| formula | space group | system | functional | result | measured |
|---|---|---|---|---|---|
| YbNaP2S6 | No. 2 | - | RPBE | spin moment at the Yb site 0.50 μB | - |
| KBOC | No. 160 | based on the r2SCAN crystal structure | r²SCAN0 | computed band gap 7.99 eV | - |
| cubic tantalum carbide | - | - | vdW-DF3-opt2 | bulk elastic modulus 336 GPa | bulk modulus 330 GPa (298 K, isothermal) |
| Rb2Zn3Se4O12 | No. 14 | - | MS2 | computed Eg^dir 4.47 eV | - |